Computed values

Within DFT-HSE06, tetragonal Bi2PtRuZr2 (space group I-42d, no. 122) is found to have a calculated minimum direct band gap of 1.18 eV, a calculated band gap including spin-orbit coupling of 1.09 eV and a calculated lowest direct bandgap including spin-orbit interaction of 1.09 eV. Within DFT-r2SCAN, tetragonal Cl6CuPdTl2 (space group I4/mmm, no. 139) is found to have a nearest-neighbour Cu–Cl distance of 2.31 angstrom, a nearest-neighbour Pd–Cl distance of 2.41 angstrom and a nearest-neighbour Tl–Cl distance of 3.45 angstrom. Within DFT-r2SCAN, orthorhombic NbP2Rh (space group Pnma, no. 62) is found to have a PDOS(EF) of niobium 4d orbitals per eV per atom of Nb of 0.58, a PDOS(EF) of rhodium 4d orbitals per eV per atom of Rh of 0.42 and a PDOS(EF) of phosphorus 3p orbitals per eV per atom of P of 0.18. rhombohedral ordered ZrSb0.5As0.5 (space group R3m, no. 160) was studied in DFT-r2SCAN, where its PDOS(EF) of zirconium 4d orbitals per eV per atom of Zr equals 0.19, its PDOS(EF) of antimony 5s orbitals per eV per atom of Sb equals 0.001, its PDOS(EF) of antimony 5p orbitals per eV per atom of Sb equals 0.014, its PDOS(EF) of arsenic 4s orbitals per eV per atom of As equals 0.00 and its PDOS(EF) of arsenic 4p orbitals per eV per atom of As equals 0.007. Within DFT-r2SCAN, orthorhombic MoNi6Ta (space group Pmm2, no. 25) is found to have a PDOS(EF) of tantalum 5d orbitals per eV per atom of Ta of 0.37, a PDOS(EF) of molybdenum 4d orbitals per eV per atom of Mo of 1.17 and a PDOS(EF) of nickel 3d orbitals per eV per atom of Ni of 0.51. Within DFT-r2SCAN, CdBeS2 (space group Pna21) is found to have a mean Cd Bader volume of 19.1 Å³, a mean Be Bader volume of 2.1 Å³ and a mean S Bader volume of 27.6 Å³. monoclinic Ga2RhZr2 (space group C2/m, no. 12) was studied in DFT-r2SCAN, where its reflectivity at 450 nm equals 47 %, its reflectivity at 550 nm equals 48 %, its reflectivity at 633 nm equals 52 % and its reflectivity at 650 nm equals 53 %. Within DFT-r2SCAN, SrPtAuAl2 (space group P4/nmm) is found to have a ρλ along the worst axis of 27.4 ×10⁻¹⁶ Ω m².